According to DFT (r2SCAN), GaIr4Mn3 in Pmmm has a total magnetic moment per atom of 1.31 Bohr magnetons per atom.